[HSE06 on r2SCAN geometries] amorphous InGaZnO4 (cooled at 270 K/ps), O atom (bonded to 2 In and 2 Zn at 1.92 to 2.30 Å), defect-free, quenched sample 3 (remark: such values missed their lab check; a learned potential made the glass): ¹⁷O quadrupolar coupling constant C_Q = 0.92 MHz